DFT results

1. MgAl$_2$(100) surface [Cmcm], 4.2 Å film: r²SCAN (remark: doubtful: it includes the strain energy of another functional's geometry) specific surface energy 0.9 J/m^2